At the transition-state theory on optB88-vdW//r²SCAN+rVV10 level, MoCl5 adsorbed on a full inhibitor layer of ethanethiol (bound by EtSH → C2H5S* + ½ H2; 5.9 per nm²), less one molecule per cell, on bare Mo(110) slab (1.54 nm² cell, gas at 10 Pa) (remark: not checked against measurements; the inhibitors move aside, over an unknown barrier; with estimated vibrations) shows a log10 of the equilibrium fractional coverage by the intact molecule, ignoring reactions (400 °C) of 0.0.
According to r²SCAN-D4//ωB97X-D3(BJ), the gas-phase dissociative ionization e⁻ + AlMe3(NCMe) → AlMe3⁺ + MeCN + 2 e⁻ (NCMe: acetonitrile) (remark: not checked against measurements) has a thermochemical threshold energy at 0 K of 9.43 eV.